When Lu5N3O3 in Pmm2 is calculated with SevenNet-l3i5 (machine-learned potential), the average volume per atom is 18.7 Å³/atom.
We ran r2SCAN meta-GGA on Zn10PdNi in Imm2 (uniaxial strain ε = +0.75% along [010]) and found that its average volume per atom is 13.5 Å³/atom.